Simulation summary

Formula	System	Method	Remark	Isotropic hyperfine parameter a(⁶⁹Ga) [MHz]	Axial hyperfine coupling constant b of ⁶⁹Ga (with A∥ = a + 2b) [MHz]
α-GaN	substitutional Zn on the Ga site complexed with substitutional B on the Ga site, charge 0, spin 1/2, about C1 symmetry, nucleus: Ga with 4 N at 1.92 to 1.94 Å, 1.93 Å from the atom with the most spin	r2SCAN on HSE06 geometries	the isotropic part lacks core polarization; in a test radical the isotropic part was over 25% off the all-electron value	-108	-0.82